DFT results

At the r²SCAN+rVV10 on rev-vdW-DF2 geometries level, an ordered monolayer of the phosphonic acid C11H23O3P (R-PO(OH)2 → RPO3H* + H*, R = undec-10-enyl, H* on a surface anion) on uncoated wurtzite-phase ZnO (10$\bar{1}$0) (2-molecule cell, 3.98 molecules/nm²) (remark: not checked against measurements; a proton has passed between the heads, so the equation gives their average form) shows a ΔE$_{rxn}$ per molecule (vs uncoated surface + gas, negative if favourable) of -3.92 eV.